| formula | space group | theory | perceptual lightness L* | a* (CIELAB colour) | CIELAB b* | colour coordinate C* (CIELAB) |
|---|---|---|---|---|---|---|
| SrAg12 | I4/mmm | DFT (r2SCAN) | 94 | 0.00 | 4 | 4 |
| Mg6Pd5Bi | Immm | DFT (r2SCAN) | 86 | -1 | 5 | 5 |